Compound & Symmetry & System & Theory & Remark & ω_max(Γ) [cm⁻¹] \\
\hline
Cr2Mn & Cmcm & +0.8% biaxial strain in the (010) plane & r2SCAN & without LO-TO splitting & 332 \\
BaGeP2 & I-42d & - & PBEsol & without LO-TO splitting & 370 \\